Ag3InAl6 in P-3m1 by WC (remark: doubtful) → density of states within about 0.2 eV of the Fermi level 0.332 states/eV per atom
orthorhombic intermetallic CuPt3 in Pmmm, no. 47 by r2SCAN-L → density of states within about 0.2 eV of the Fermi level 1.364 states/eV per atom, mean Fermi velocity 2.658 10⁵ m/s
tetragonal HfGeS in P4/nmm, no. 129 by LDA+SOC → density of states within about 0.2 eV of the Fermi level 0.169 states/eV per atom
monoclinic intermetallic TaVMo2 in C2/m, no. 12 by AM05 → density of states within about 0.2 eV of the Fermi level 0.812 states/eV per atom, mean Fermi velocity 5.436 10⁵ m/s
orthorhombic intermetallic Nb3In in Cmcm, no. 63 by r2SCAN meta-GGA → density of states within about 0.2 eV of the Fermi level 0.648 states/eV per atom, energy relative to the P4/mmm structure 9.32 meV/atom
hexagonal La2Ni2SiP in P-6m2, no. 187 by HSE06 hybrid DFT → density of states within about 0.2 eV of the Fermi level 0.352 states/eV per atom
tetragonal Si5CGe4 in I-4m2, no. 119, 12 GPa by rMS-RPBEl → density of states within about 0.2 eV of the Fermi level 0.050 states/eV per atom
tetragonal intermetallic V2Pt3Zn in P4/mmm, no. 123, ε_[001] = -1.5%, uniaxial by DFT (PBEsol) → density of states within about 0.2 eV of the Fermi level 0.613 states/eV per atom, energy relative to the unstrained cell 2.610 meV/atom, uniaxial stress, positive in tension -3.881 GPa
bcc lithium, ε_[001] = -2.4%, uniaxial by HISS → density of states within about 0.2 eV of the Fermi level 0.396 states/eV per atom, mean Fermi velocity 10.33 10⁵ m/s, energy relative to the unstrained cell -0.434 meV/atom, uniaxial stress, positive in tension 0.018 GPa
tetragonal titanium zinc antimonide (TiZnSb) in P4/nmm, no. 129 by r2SCAN+SOC → density of states within about 0.2 eV of the Fermi level 0.855 states/eV per atom
monoclinic intermetallic CoPtAl5 in Cm, no. 8, at the lattice parameters of CoNiAl5 by SCAN → density of states within about 0.2 eV of the Fermi level 0.323 states/eV per atom
tetragonal intermetallic LuAu2In2 in I4/mmm, no. 139 by AM05 (remark: doubtful) → density of states within about 0.2 eV of the Fermi level 0.436 states/eV per atom
cubic intermetallic YScIrZn in F-43m, no. 216 by HSE06 hybrid DFT → density of states within about 0.2 eV of the Fermi level 0.482 states/eV per atom, mean Fermi velocity 6.461 10⁵ m/s, shear modulus (Hill average) 34.69 GPa, Young's modulus (Hill average) 94.23 GPa, elastic constant C11 158.6 GPa, elastic constant C12 86.56 GPa
K2NaCaF6 in Fm-3m, at 6 GPa by vdW-DF2 → density of states within about 0.2 eV of the Fermi level 1.853 states/eV per atom
trigonal Pb3Ge2Si in P3m1, no. 156 by DFT-LDA → density of states within about 0.2 eV of the Fermi level 0.148 states/eV per atom
CrB-type tantalum monoboride by HSEsol → density of states within about 0.2 eV of the Fermi level 0.185 states/eV per atom, mean Fermi velocity 7.468 10⁵ m/s
Ti2SSeTe2 in P3m1 by DFT-LDA → density of states within about 0.2 eV of the Fermi level 0.470 states/eV per atom
hexagonal gallium antimonide (Ga2Sb) in P63/mmc, no. 194 by DFT-LDA (remark: doubtful) → density of states within about 0.2 eV of the Fermi level 0.418 states/eV per atom
tetragonal SrRuO3 (SRO) in I4/mcm, no. 140, ε_[001] = -2%, uniaxial by AM05 → density of states within about 0.2 eV of the Fermi level 0.619 states/eV per atom, spin polarisation near the Fermi level -14.44 %, largest spin moment on one atom 0.976 μB [experiment: unstrained SrRuO3 (perovskite, Pnma): ordered moment = 1.4 μB (for Ru, neutron diffraction)]
tetragonal intermetallic Ba2Sr2Ag in P4/mmm, no. 123 by rMS-RPBEl → density of states within about 0.2 eV of the Fermi level 1.013 states/eV per atom
cubic ordered Hf0.5Zr0.5W2 in F-43m, no. 216 by optB88-vdW → density of states within about 0.2 eV of the Fermi level 0.446 states/eV per atom
tetragonal intermetallic Cu3AuAl4 in P4/mmm, no. 123 by DFT (PBEsol) → density of states within about 0.2 eV of the Fermi level 0.309 states/eV per atom
orthorhombic intermetallic NbRu in Pmmn, no. 59 by WC → density of states within about 0.2 eV of the Fermi level 1.317 states/eV per atom, mean Fermi velocity 3.585 10⁵ m/s
tetragonal intermetallic Ti3In in I4/mmm, no. 139, under uniaxial strain of +2% in the [001] direction, other dimensions fixed by DFT-LDA → density of states within about 0.2 eV of the Fermi level 0.958 states/eV per atom, mean Fermi velocity 2.484 10⁵ m/s, energy relative to the unstrained cell 2.508 meV/atom, uniaxial stress, positive in tension 3.623 GPa
rhombohedral hafnium tantalum nitride (Hf2TaN2) in R-3m, no. 166 by optB86b-vdW → density of states within about 0.2 eV of the Fermi level 0.361 states/eV per atom
HfPt2Se3Te3 in P3m1 by BEEF-vdW → density of states within about 0.2 eV of the Fermi level 0.244 states/eV per atom
orthorhombic tantalum silicide (TaSi) in Pnma, no. 62 by rev-vdW-DF2 → density of states within about 0.2 eV of the Fermi level 0.515 states/eV per atom
Y2AgAl7 in P-4m2 by rev-vdW-DF2 → density of states within about 0.2 eV of the Fermi level 0.396 states/eV per atom
cubic intermetallic LuPdCuSn in F-43m, no. 216 by r2SCAN meta-GGA → density of states within about 0.2 eV of the Fermi level 0.305 states/eV per atom, mean Fermi velocity 6.816 10⁵ m/s
tetragonal intermetallic Ta3ZrW2 in P4/mmm, no. 123, ε_[001] = +1%, uniaxial by WC → density of states within about 0.2 eV of the Fermi level 0.975 states/eV per atom
tetragonal Na2Fe2OTe2 in I4/mmm, no. 139, at the lattice parameters of Na2Fe2OSe2 by EV93 → density of states within about 0.2 eV of the Fermi level 0.523 states/eV per atom, spin polarisation near the Fermi level -0.56 %, largest spin moment on one atom 3.297 μB
hexagonal intermetallic VIrCo in P63/mmc, no. 194 by r2SCAN meta-GGA → density of states within about 0.2 eV of the Fermi level 0.658 states/eV per atom